Crystal, Symmetry, System, Theory, Remark, Result
GeSe, -, "sheet, under an in-plane biaxial strain of +3%", r²SCAN, -, electron affinity 3.52 eV
trigonal ReRu4Ir3, No. 156, -1% equibiaxial strain in (11-20), MACE-MPA-0 (machine-learned potential), -, E_strain 6.291 meV atom⁻¹; average of the two in-plane principal stresses (tension taken as positive) -7.215 GPa
Ga2AlAs3, P3m1, -, GGA-PBEsol, -, compression modulus 71 GPa
HfSSe, -, "sheet, under an in-plane biaxial strain of +0.5%", PET-MAD-S 1.6 (machine-learned potential), without LO-TO splitting, top zone-centre optical mode 301 cm^-1